Calculated properties

| Formula | Space group | Functional | Theoretical band gap [eV] |
|---|---|---|---|
| RbHg$_{2}$InTe$_{4}$ | I222, no. 23 | evGW@r2SCAN | 2.65 |
| Ca3PBrCl2 | P4/mmm | PBEsol | 1.57 |